compound	symmetry	system	functional	remark	result
monoclinic hafnium oxide	P2₁/c	As on the O site, threefold O site, charge +5, As relaxed off the site, like an interstitial beside a vacancy, no free-carrier scattering, 1e20 defects/cm³, averaged over directions	r2SCAN + T-matrix and Boltzmann transport	this method missed its lab check on dopants that give free carriers; the host's anharmonic force constants fit less well than usual	κ_lat at 300 K with the defects modeled as pure mass disorder 12.5 W/m·K
4H-silicon carbide	P6₃mc	interstitial Ni, 4H polytype, charge +1, 1 unpaired electron, no free-carrier scattering, 1e20 defects/cm³, averaged over directions	r2SCAN + T-matrix and Boltzmann transport	this method missed its lab check on dopants that give free carriers; the defect's scattering is probably a little low; leaves out scattering by the defect's spin or reorientation; rough, as its electronic state depends on the k-points	κ_lat at 300 K with defect-induced IFC changes alone (defect mass set to zero) 254 W/m·K